Calculations on C30H18F12N6P2RhS6 (C2/m, #12) with r2SCAN+rVV10 yield a field gradient Vzz (Rh) of -8.71 ×10²¹ V/m², a field gradient's asymmetry (Rh) of 0.08, a field gradient Vzz (P) of -0.169 ×10²¹ V/m² and a field gradient's asymmetry (P) of 0.56.

Calculations on ScCo6Ge4Si2 (P6/mmm) with r2SCAN meta-GGA yield a mean Bader basin volume (Sc) of 10.2 Å³, a mean Bader basin volume (Co) of 11.4 Å³, a mean Bader basin volume (Ge) of 15.0 Å³ and a mean Bader basin volume (Si) of 11.5 Å³.